{"formula": "O-deficient monoclinic ZrO2 (P21/c) with 3.12% of O sites vacant and uncompensated", "case": "clamped to the polar phase's (001) plane at +2% biaxial strain, in its own lowest orientation, Zr32O62 cell", "xc": "r2SCAN+rVV10", "mean Bader charge of O [e]": -1.34}
{"formula": "tetragonal P42/nmc ZrO2 with La substituting 3.12% of the cation sites and Cl substituting 1.56% of the anion sites", "case": "stress-free, one quasi-random Zr31LaO63Cl cell", "xc": "r2SCAN+rVV10", "mean Bader charge of O [e]": -1.34}